First-principles data

N_O defect in amorphous InGaZnO4, O site originally coordinated by Ga (1.82 Å) and two In (2.10 and 2.11 Å) / DD-PBE0 (remark: a learned potential made the glass; not checked against measurements, and a related check on crystals missed; one site in one model) / E_c − ε(1+/1-) 1.17 eV / ε(1+/1-) − E_v 2.13 eV